1. TiP-type molybdenum monocarbide, under an applied pressure of 12 GPa: DFT-r2SCAN change in volume -3.109 %
2. CCr2LaSi2 [P4/mmm, no. 123], [001] axis strained uniaxially by +1%: DFT-HSE06 volume 14.3 Å³/atom